Simulation summary

K2ZrO3 (#62) by r²SCAN -> B/G ratio 2.01, longitudinal acoustic velocity 4.98 km/s, transverse speed of sound 2.72 km/s, average sound velocity 3.04 km/s, TD 346 K, glass limit of κ_lat 0.85 W/mK
Mg2PtGa2 (#12) by r²SCAN (remark: metallic, and in good metals electrons carry most of the heat) -> B/G ratio 3.29, longitudinal acoustic velocity 4.00 km/s, transverse speed of sound 1.86 km/s, average sound velocity 2.09 km/s, TD 237 K, glass limit of κ_lat 0.62 W/mK
CoIr4Ga5 (#123) by r²SCAN (remark: metallic, and in good metals electrons carry most of the heat) -> B/G ratio 2.76, longitudinal acoustic velocity 4.85 km/s, transverse speed of sound 2.40 km/s, average sound velocity 2.69 km/s, TD 337 K, glass limit of κ_lat 0.95 W/mK
LaRuZnGa2 (#123) by r²SCAN (remark: metallic, and in good metals electrons carry most of the heat) -> B/G ratio 2.39, longitudinal acoustic velocity 4.67 km/s, transverse speed of sound 2.42 km/s, average sound velocity 2.71 km/s, TD 292 K, glass limit of κ_lat 0.69 W/mK